gas-phase protonolysis TS for Ta(OH)F4 + H2O → Ta(OH)2F3 + HF, singlet path / ωB97X-D3(BJ) / distance between the H and F atoms of the bond being made: 0.95 Å / Mayer bond order between the bond-forming H and F atoms: 0.87
gas-phase formation of Mo(NH2)3F3 and HF from Mo(NH2)2F4 and NH3 by protonolysis / ωB97X-D3(BJ) / d(H–F) of the new bond in the second product: 0.93 Å / MBO(H–F) for the new bond in the second product: 0.97
gas-phase protonolysis TS for WF3I3 + HI → WF2I4 + HF, singlet path / ωB97X-D3(BJ) / distance between the H and F atoms of the bond being made: 1.28 Å / Mayer bond order between the bond-forming H and F atoms: 0.28